Q: What does G0W0 from r²SCAN give for magnesium silicide (Fm-3m)?
A: The calculated excess of the least direct gap over the band gap by G0W0, before the exciton is 1.90 eV.

Task: estimate the G0W0 from r²SCAN result for lithium tungsten oxide-IV (C2/c).
Answer: calculated excess of the least direct gap over the band gap by G0W0, before the exciton 0.12 eV

Task: estimate the G0W0 from r²SCAN result for NdSBr (P21/c) (remark: 4f levels left out).
Answer: calculated excess of the least direct gap over the band gap by G0W0, before the exciton 0.05 eV

Task: estimate the G0W0 from r²SCAN result for Ba6ZrO8 (Fm-3m).
Answer: calculated excess of the least direct gap over the band gap by G0W0, before the exciton 0.00 eV